Calculated properties

PET-OMat-S (machine-learned potential) run on Ni2Ac4Mg2O11N in P4/mmm, no. 123, intermediate pair (remark: doubtful: the cell's symmetry or starting geometry may have kept it from a lower structure) finished: E_int of the pair (< 0 for attraction) = 0.178 eV
DFT-HSE06 run on Sn5AlGe8Te14 in Cm, no. 8, dopants on mutually distant sites (remark: doubtful: it includes the strain energy of another functional's geometry) finished: E_int of the pair (< 0 for attraction) = -0.025 eV